Simulation summary

When CuAsTe (space group No. 62) is calculated with r2SCAN+rVV10, the net magnetic moment is 0.00 μB/atom. We ran r2SCAN on Nd6UO12 (space group No. 148) and found that its volume is 15.8 Å³/atom.